Computed values

orthorhombic Co₃Pt₃Ni₂ (Immm), (100) slab, 9.1 Å film by r²SCAN => WF 4.86 eV
orthorhombic La₂PtCu₃Al₄ (C222), tin at the aluminum position (site 2 of 3), 1 in 12 by PET-OMat-S (machine-learned potential) => energy of substitution -0.20 eV
Si5CGe4 (P1), Sb substituting for Ge (site 4 of 4), 1 in 12 by GGA-PBEsol => energy of substitution 0.95 eV
rhombohedral Zr₅P₂S₄ (R3̄m), neutral zirconium vacancy defect (site 3 of 3), 33-atom cell by rVV10 => DOS near EF (about ±0.4 eV) 0.476 states/eV per atom
orthorhombic Ag₃SeF₂ (Immm) by SevenNet-0 (machine-learned potential) (remark: doubtful: it relaxed to a cell whose proportions differ from the given one's by over 8%) => heat of formation -0.72 eV per atom
orthorhombic ordered Sn₁.₅Si₁.₅N₄ (Imm2) by rev-vdW-DF2 => direction-averaged hole mass mh (harmonic mean) 0.733 m_0
hexagonal FrZnBi (P6̄m2), (112̄0) slab, 7.0 Å film by r²SCAN => mean nearest-neighbor separation 3.045 angstrom, geometric slab thickness excluding atomic radii 5.311 angstrom, shortest interatomic distance 2.585 angstrom
tetragonal Pt₉CuIn₂ (P4/mmm), neutral interstitial carbon, 24-atom cell by GGA-PBEsol => reflectance R at λ = 589 nm 65.70 %, real part of the complex refractive index at 589 nm 2.797, k at 589 nm 4.267, real part of the complex refractive index at 193 nm 1.886, k at 193 nm 1.655